Computed values

r²SCAN predicts that cubic Sn3Y has a phonon-limited resistivity at 300 K along the most conductive direction (r2SCAN) of 27.58 micro-ohm cm, a resistivity anisotropy ρ_max/ρ_min (r2SCAN) of 1.00, a phonon contribution to the resistivity at 77 K (Ziman formula, r2SCAN meta-GGA) of 6.29 micro-ohm cm, a temperature coefficient of the phonon-limited resistivity at 300 K in r2SCAN of 0.339 % per K, a r2SCAN Drude scattering time τ at 300 K of 3.0 fs and a r2SCAN plasma frequency of 7.71 eV.
r²SCAN predicts that the (10-14) facet of AcO3Sc (R-3c) has a surface energy σ of 1.20 J/m2.
r²SCAN gives C2HfTa3 (Pm) a volumetric mass density of 14.40 g/cm^3, a formation energy ΔEcp relative to the most competing phases of 92 meV/atom, a cohesion energy of 8.19 eV/atom and an electronic DOS g(EF) of 0.50 per eV per atom.
HSE gives CaGa2N2 (Pnnm) a computed band-gap energy of 1.47 eV.
r2SCAN's bands fitted to HSE06's (with spin-orbit coupling) gives KSbSe2 (C2/c) (temperature: 600, bands: hse06, doping: 21) a band gap (+) or band overlap (−) of the band structure used, in HSE06 with SOC of 1.84 eV.
HSE gives CCdGa3N5 (P3m1) a formation energy per atom of -0.19 eV/atom.
r²SCAN gives MgPdSn (F-43m) a minimum plasma energy over polarizations of 7.58 eV, an Ep,mid/Ep,max of the three principal plasma energies of 1, a fraction of incident solar radiation absorbed by a flat surface of 20 %, a daylight transmittance at a film thickness of 10 nm of 68 %, a plasmonic quality factor −ε1/ε2 at 633 nm of 4.43 and a reflectivity R(λ = 633 nm) of 89 %.
r²SCAN gives Co3Ge (Fm-3m) a site magnetic moment (max.) of 1.85 Bohr magnetons, a net magnetization of 1.15 T, a magnitude of the spin polarisation of the Fermi-level density of states of 54 % and an energy advantage of parallel spin alignment over the best alternative arrangement of 116 meV per magnetic atom.
r²SCAN predicts that As7Cd4CeLiSr4 (R3m) has a formation energy ΔEcp relative to the most competing phases of 27 meV/atom and a cohesion energy of 3.21 eV/atom.
r²SCAN predicts that Nb2MoSe (P4/nmm) (spin-orbit: if heavy) has a r2SCAN logarithmically averaged phonon energy ħω_log, with the spin-orbit coupling correction if any of 15.8 meV, a clean-limit London penetration depth (r2SCAN, with any spin-orbit correction) of 92 nm, a r2SCAN superconducting coherence length in the clean limit, including any spin-orbit correction of 20 nm, a relative width of the superconducting gap distribution on the Fermi surface in r2SCAN, with any spin-orbit coupling correction of 79 % and a λ⟨ω²⟩ (r2SCAN, with any SOC correction) of 327 meV².
r²SCAN gives Al6Ga9Ge31Sr6Tl2 (R3) a formation energy per atom of -0.21 eV/atom.
r2SCAN+rVV10 gives GeNaO5V (P2_1/c) a bulk modulus B of 81 GPa.
HSE gives Ca3Al2TiSi3O13F2 (P-1) a computed min. direct gap of 4.95 eV, a volumetric mass density of 3.46 g/cm^3 and a formation energy ΔEcp relative to the most competing phases of 16 meV/atom.
HSE06 with spin-orbit coupling where it matters, over all directions predicts that Y2ZnGaGeAsO2 (R3m) has a CBM effective mass of 0.41 m_e.
r²SCAN predicts that BCsS4Si (I-4) has a volumetric mass density of 2.69 g/cm^3, a formation energy ΔEcp relative to the most competing phases of -4 meV/atom and a cohesion energy of 4.30 eV/atom.
r2SCAN+rVV10 gives Sr2RuC18H18Br6 (P-3) a bulk modulus B of 41 GPa.